Calculated properties

With r2SCAN+U, we obtain for MnTiO3 [R3c] an average phonon frequency of the Mn atoms of 189 cm⁻¹, an average phonon frequency of the Ti atoms of 316 cm⁻¹ and an average phonon frequency of the O atoms of 418 cm⁻¹. With r2SCAN, we obtain for Ba2MgB2O6 [#166] (calculated at 600 K) a phonon thermal conductivity along the a axis of 1.9 W/mK, a lattice thermal conductivity κl in the b direction of 1.9 W/mK and a lattice thermal conductivity along the c axis of 1.1 W/mK.